Computed values

formula; space group; functional; resistivity × MFP, worst axis [×10⁻¹⁶ Ω m²]
tetragonal PtNiSi₂; P4mm; DFT-r2SCAN; 20.4